intermetallic VPdNi4 (F-43m), Co-for-Pd substitution (Co_Pd), substitution level 1/4 | DFT (PBEsol) | substitution energy: 0.9 eV
La8SbP3Te4 (R-3m), As substituting for P, 1 in 6 | r2SCAN meta-GGA | substitution energy: 0.0 eV
Ti8C5 (titanium carbide) (R-3m), Pt-for-Ti substitution (PtTi) (3-fold site), substitution level 1/16 | DFT (PBEsol) | substitution energy: 1.0 eV
L12 Cu3Au (Pm-3m), Hf-for-Au substitution (HfAu), substitution level 1/8 | r2SCAN+SOC | substitution energy: 0.2 eV
beta′-MoO3, Co-for-Mo substitution (CoMo) (site 1 of 2), substitution level 1/8 | HSE06 hybrid DFT (remark: doubtful: it includes the strain energy of another functional's geometry) | substitution energy: 8.8 eV
CuLa2SbS5 (Ima2), Hg-for-Sb substitution (HgSb), substitution level 1/4 | PBEsol+D3(BJ) (remark: doubtful: it includes the strain energy of another functional's geometry) | substitution energy: 1.6 eV
intermetallic Sr2Pt5Ag5 (Pmmm), Ni-for-Pt substitution (NiPt) (next to 5 Ag and 3 Pt), substitution level 1/10 | HSE06 hybrid DFT (remark: doubtful: it includes the strain energy of another functional's geometry) | substitution energy: 1.1 eV
intermetallic Sr2Pd3AuGa4 (P-4m2), Zn-for-Ga substitution (ZnGa) (site 1 of 3), substitution level 1/16 | MACE-MPA-0 (machine-learned potential) | substitution energy: 0.3 eV
GaInAsSb (P222_1), Bi-for-Sb substitution (BiSb), substitution level 1/8 | SOGGA11 (remark: doubtful: it includes the strain energy of another functional's geometry) | substitution energy: 0.3 eV
orthorhombic In2Ba2O5, Pb-for-In substitution (PbIn) (6-fold site), substitution level 1/8 | r2SCAN+rVV10 | substitution energy: 2.4 eV
CaVB4 (calcium vanadium boride) (P6/mmm), Ti-for-vanadium substitution (Ti_V), substitution level 1/4 | mBEEF | substitution energy: -0.9 eV
AgAlO2 (P63/mmc), Cr substituting for Ag, 1 in 8 | DFT-LDA (remark: doubtful: it includes the strain energy of another functional's geometry) | substitution energy: 2.6 eV
Al6In2AsSb7 (P3m1), Cd-for-In substitution (CdIn) (next to 3 As and 1 Sb), substitution level 1/6 | DFT (PBEsol) | substitution energy: 0.5 eV
intermetallic HfZrZn4 (F-43m), Ti-for-Hf substitution (TiHf), substitution level 1/4 | DFT-LDA (remark: doubtful) | substitution energy: 0.0 eV
InGaSe2 (indium gallium selenide) (R3m), Cd-for-Ga substitution (CdGa) (site 1 of 2), substitution level 1/8 | PBEsol+D3(BJ) (remark: doubtful: it includes the strain energy of another functional's geometry) | substitution energy: 0.9 eV
intermetallic RuPtAl2 (P4/mmm), Pd-for-Pt substitution (PdPt), substitution level 1/8 | DFT (PBEsol) | substitution energy: 0.3 eV